Ag2HgSnSTe3 (Cm) | r2SCANh (remark: doubtful) | calculated bandgap 0.46 eV
stannite CdCu<sub>2</sub>SiTe<sub>4</sub> (I-42m, #121) | evGW@r2SCAN | calculated bandgap 1.20 eV